[harmonic transition-state theory on rev-vdW-DF2] the reaction SiO* → O* + Si* on Ru(0001) precovered with 15.7 Si per nm², 1.02 nm² cell (remark: this method missed its lab check on clean surfaces' barriers; the layer is metastable; a lower path, on which other bonds change too, may exist; no saddle was found on the path): log10 of the forward rate constant in s⁻¹ (200 °C) = 4.3, log10 of the forward rate constant in s⁻¹ (300 °C) = 6.0, log10 of the forward rate constant in s⁻¹ (400 °C) = 7.2, log10 of the backward rate constant in s⁻¹ (300 °C, per site at unit coverages) = 8.4, log10 of the reaction probability per collision from the gas (300 °C) = 0.0